r²SCAN+rVV10 run on α-cristobalite SiO2(101) with 4.9 single silanols per nm², O atom (in C4H10GaO3; bonded to 2 O) of the adsorbed product of the step O-GaEt2* + O3 → O-GaEt(CH2CH2-OOOH)* (earlier: GaEt3 binds at O-H and loses Et as C2H6), coverage 0.61 per nm² (remark: the product may have lower forms) finished: shortest bond length O-O = 1.43 Å, longest bond length O-O = 1.44 Å, height above the adsorbate-free surface's top heavy atom = 2.3 Å
r²SCAN+rVV10 run on aminated monoclinic HfO2(001), with 3.8 bridging NH2 and 3.8 bridging OH per nm², O atom (bonded to 2 O) of intact adsorbed O3, coverage 0.95 per nm² (remark: the surface is metastable, as it has a lower form; at best metastable, as a reacted form is lower; a bond of the surface opens) finished: shortest bond length O-O = 1.41 Å, longest bond length O-O = 1.44 Å, height above the adsorbate-free surface's top heavy atom = 1.8 Å